First-principles data

formula & case & theory & remark & Cl-Al separation at the saddle point (bond formed in the reaction) [angstrom] & Si-F separation at the saddle point (bond formed in the reaction) [angstrom] & interatomic Si-Cl distance in the activated complex (bond cleaved by the reaction) [angstrom] & interatomic F-Al distance in the activated complex (bond cleaved by the reaction) [angstrom] & minimum possible magnitude of the TS imaginary frequency [cm⁻¹] \\
\hline
α-AlF3(11-20) & ligand transfer F* + SiCl2(CH3)2 → Cl* + SiFCl(CH3)2, which hands Cl to a top Al atom (originally bonded to 5 F), 1.39 nm² cell & r2SCAN+rVV10 & - & 2.22 & 1.81 & 2.56 & 1.85 & 103 \\
fluorinated α-Al2O3(0001), with 10.2 F per nm² & ligand transfer F* + SiCl(CH3)3 → Cl* + SiF(CH3)3, which hands Cl to a top Al atom (originally bonded to 2 O and 2 F), 1.37 nm² cell & r2SCAN+rVV10 & the starting site has a lower form & 2.18 & 2.14 & 2.64 & 1.74 & 140 \\